Formula & Case & Method & Remark & Result \\
\hline
amorphous phase of MgAl2O4 & reaction Al-O + HF → Al-F + H-O of one molecule with one Al-O bond, one site chosen for a low-lying TS, bond length 1.76 Å, attacked Al neighbors: 4 O, leaving O neighbors: 2 Al + 1 Mg, angles to the bond: 109°, 151° & r2SCAN on r2SCAN+rVV10 geometries & barely checked against measurements; a learned potential made the glass; other bonds change too; probably about 0.2 eV too low, to judge by coupled cluster on molecules; the search is unsure in glasses with a metal; includes the molecule's move from another atom, where it may react more easily; the attacked bond doesn't fully break; a higher saddle may lie on the way & activation energy relative to the molecule's lowest-energy state next to the bond 0.11 eV \\
H-Si(110) surface with each top Si atom singly terminated & etch step (*Si)(*SiH)2Si(CH3) + H2O(g) → (*Si)(*SiH)Si(CH3)(OH) + *SiH2 (H2O breaking the Si-Si chain bond), 1.25 nm² surface cell & r2SCAN+rVV10 & this method missed its lab check on barriers & ΔE‡ relative to the adsorbed reactants 2.47 eV; E_TS (relative to separated reactants) 2.29 eV; reverse activation barrier 1.61 eV \\
α-cristobalite SiO2(101) with 4.9 single silanols per nm² & reaction O-Si(SiCl3)Cl2* + N2H4 → O-Si(SiCl3)Cl(NHNH2)* + HCl (co-reactant's ligand exchange; following O-H* + Si2Cl6 → O-Si(SiCl3)Cl2* + HCl; the grafted Si is bonded to one O of the surface; SiCl3 = trichlorosilyl), 1.63 nm² cell & HSE06-D3(BJ)//r2SCAN+rVV10 with a ωB97M-V cluster correction & r2SCAN+rVV10 missed its lab check on barriers; the saddle covers only part of the step & barrier height ΔE‡ referenced to the adsorbed reactant state 0.69 eV; energy of the transition state with respect to the infinitely separated reactants -0.32 eV; overall ΔE‡ including the desorption step (greatest rise from any state to any that follows it) 1.02 eV \\
H-Ge(110) surface with each top Ge atom singly terminated & etch step (*Ge)(*GeH)2Ge(OH) + HF(g) → (*Ge)(*GeH)GeF(OH) + *GeH2 (HF breaking the Ge-Ge chain bond), 1.36 nm² surface cell & RPBE//r2SCAN+rVV10 & r2SCAN+rVV10 missed its lab check on barriers & ΔE‡ relative to the adsorbed reactants 2.18 eV; E_TS (relative to separated reactants) 1.87 eV; reverse activation barrier 0.86 eV \\